- YBr3 in R-3: r2SCAN+rVV10 shifted to the HSE06 gap n<sub>o</sub>(589 nm) 1.92, c-axis refractive index at 589 nm 1.89
- InK<sub>6</sub>Te<sub>4</sub>Cl in No. 186: r2SCAN+rVV10 shifted to the HSE06 gap n<sub>o</sub>(589 nm) 2.21, c-axis refractive index at 589 nm 2.22
- C11H11Br2NO5 in P-1: r2SCAN+rVV10 shifted to the HSE06 gap RI at 589 nm (vibration direction 44° from a) 1.72, RI at 589 nm (vibration direction 51° from a) 1.79, principal refractive index at 589 nm (axis inclined 6° to c) 1.84
- TlU(PO4)2 in P-3m1: r2SCAN+U shifted to the HSE06 gap n<sub>o</sub>(589 nm) 1.81, c-axis refractive index at 589 nm 1.83